Calculated properties

Within PBEsol, the point defect H_i× in wurtzite copper hydride (48-atom simulation cell, Cu-rich chemical potentials) is found to have a formation energy of 1.25 eV.
Within PBEsol, the point defect B_i× in fcc rhodium (27-atom supercell, referenced to the pure elements) is found to have a formation energy of -0.04 eV.
Within GFN1-xTB (tight binding), a neutral Ge interstitial in diamond-cubic Ge [Fd-3m] (32-atom cell, from the pure elements) is found to have a formation energy of 3.76 eV.
Within PET-OMat-S (machine-learned potential), the point defect Zr_Hf× (next to 5 S and 1 Se) in a sheet of Hf2ZrS3Se3 (27-atom supercell, referenced to the pure elements) is found to have a formation energy of 0.06 eV.
The point defect Va_Hf× in rhombohedral HfZr2TiN4 [R3m] (32-atom supercell, referenced to the pure elements) was studied in PBE (remark: doubtful: it includes the strain energy of another functional's geometry), where its formation energy equals 2.67 eV.
Within PBE, a neutral Sn interstitial in SnSi3Ge4 [I-42m] (32-atom cell, from the pure elements) (remark: doubtful: it includes the strain energy of another functional's geometry) is found to have a formation energy of 4.37 eV.
Within r2SCAN, a neutral H interstitial in SnSi5 [P31m] (36-atom cell, Si-rich) (remark: doubtful: it includes the strain energy of another functional's geometry) is found to have a formation energy of 1.23 eV.
A neutral Si vacancy in A15 V3Si [Pm-3n] (32-atom cell, Si-rich) was studied in PET-MAD-S 1.6 (machine-learned potential), where its formation energy equals 4.82 eV.
The point defect Va_C× (site 1 of 2) in rhombohedral tungsten carbide (WC) [R3m] (28-atom simulation cell, C-rich chemical potentials) was studied in PET-MAD-S 1.6 (machine-learned potential) (remark: doubtful: it includes the strain energy of another functional's geometry), where its formation energy equals -0.39 eV.
Within LDA, a neutral Zn-on-Hf antisite in Cu2ZnHfS4 [I-4] (32-atom cell, from the pure elements) (remark: doubtful: it includes the strain energy of another functional's geometry) is found to have a formation energy of 3.32 eV.
Within PET-OMAD-S+D3(BJ) (machine-learned potential), the point defect Va_Se× in tetragonal ordered CdTe0.5Se0.5 [P-4m2] (32-atom supercell, referenced to the pure elements) is found to have a formation energy of 2.64 eV.
The point defect Va_O× (next to 4 Mg and 2 Zn) in tetragonal ordered Mg0.5Zn0.5O [P4/mmm] (32-atom supercell, referenced to the pure elements) was studied in PBEsol, where its formation energy equals 5.59 eV.
The point defect P_i× in orthorhombic GaAl5P6 [C222] (24-atom supercell, referenced to the pure elements) was studied in PBE, where its formation energy equals 3.25 eV.
Within PBE+D4, a neutral Li interstitial in chalcopyrite MgSiAs2 [I-42d] (32-atom cell, from the pure elements) (remark: doubtful: it includes the strain energy of another functional's geometry) is found to have a formation energy of 0.57 eV.
Within MACE-MPA-0 (machine-learned potential), a neutral Ti vacancy in TiSi [Cmmm] (32-atom cell, Ti-rich) is found to have a formation energy of 1.18 eV.
Within PBEsol, the point defect Va_Si× in willemite-II silicon nitride [I-43d] (28-atom simulation cell, Si-rich chemical potentials) (remark: doubtful: it includes the strain energy of another functional's geometry) is found to have a formation energy of 10.54 eV.
The point defect H_i× in tetragonal tungsten disilicide (27-atom simulation cell, W-rich chemical potentials) was studied in PBE (remark: doubtful: it includes the strain energy of another functional's geometry), where its formation energy equals 1.67 eV.
Within MACE-MPA-0 (machine-learned potential), the point defect Va_O× (site 5 of 5) in orthorhombic barium titanate (BaTiO3) [C2221] (30-atom supercell, referenced to the pure elements) is found to have a formation energy of 4.68 eV.
The point defect Va_S× (site 3 of 5) in monoclinic ordered Hg0.4Zn0.6S [Cm] (30-atom supercell, referenced to the pure elements) was studied in PBE (remark: doubtful: it includes the strain energy of another functional's geometry), where its formation energy equals 3.35 eV.
Within LDA, the point defect Va_Ta× in monoclinic BiTaS4 [Cm] (36-atom supercell, referenced to the pure elements) (remark: doubtful: it includes the strain energy of another functional's geometry) is found to have a formation energy of 4.81 eV.
Within PBE, the point defect Va_Se× in a sheet of tin diselenide (SnSe2) (36-atom simulation cell, Se-rich chemical potentials) is found to have a formation energy of 1.10 eV.
Within LDA, the point defect Cr_Mo× in orthorhombic MoCr2Si6 [C222] (36-atom supercell, referenced to the pure elements) (remark: doubtful: it includes the strain energy of another functional's geometry) is found to have a formation energy of 0.38 eV.
Within PBE, a neutral Mn vacancy in MnPtSb [F-43m] (24-atom cell, from the pure elements) is found to have a formation energy of 0.79 eV.
Within PET-OMat-S (machine-learned potential), the point defect Va_B× in τ-Co23B6 (29-atom simulation cell, Co-rich chemical potentials) is found to have a formation energy of 1.00 eV.
Within PBEsol, the point defect Va_O× (site 3 of 4) in monoclinic ordered Ge0.5Si0.5O2 [P21] (24-atom supercell, referenced to the pure elements) is found to have a formation energy of 5.08 eV.
The point defect Te_Se× (next to 1 Bi and 2 Sb) in triclinic Bi2Sb2Se3Te3 [P1] (30-atom supercell, referenced to the pure elements) was studied in SevenNet-0+D3(BJ) (machine-learned potential), where its formation energy equals 0.20 eV.
The point defect Va_Se× (site 2 of 3) in trigonal TaMoSSe3 [P3m1] (24-atom supercell, referenced to the pure elements) was studied in PBE+D3(BJ), where its formation energy equals 2.57 eV.
The point defect Te_i× in trigonal ordered MoSe1.5Te0.5 [P3m1] (24-atom supercell, referenced to the pure elements) was studied in LDA (remark: doubtful: it includes the strain energy of another functional's geometry), where its formation energy equals 2.94 eV.
The point defect Al_Ga× in rhombohedral In2GaAlO6 [R3] (40-atom supercell, referenced to the pure elements) was studied in LDA (remark: doubtful: it includes the strain energy of another functional's geometry), where its formation energy equals -2.63 eV.
A neutral Ag vacancy in AgBiS2 [R-3m] (28-atom cell, from the pure elements) was studied in PET-OMat-S (machine-learned potential), where its formation energy equals -0.08 eV.
Within MACE-MPA-0 (machine-learned potential), the point defect Al_Pt× in B20 AlPt [P213] (32-atom simulation cell, Pt-rich chemical potentials) is found to have a formation energy of 4.31 eV.
Within PBEsol, the point defect Va_O× (site 1 of 3) in orthorhombic ordered Ge0.25Si0.75O2 [Cmmm] (24-atom supercell, referenced to the pure elements) is found to have a formation energy of 4.95 eV.